Calculated properties

## Co5GaB2 in Immm, #71
GGA-PBEsol results
DOS within ~0.4 eV of EF: 0.921 states/eV per atom
degree of spin polarisation around EF: -35.79 %
Voigt–Reuss–Hill shear modulus: 98.64 GPa
VRH-averaged elastic modulus E: 260.2 GPa
maximum spin magnetic moment on a single atom: 1.450 μ_B
Poisson's ratio (Voigt–Reuss–Hill average): 0.319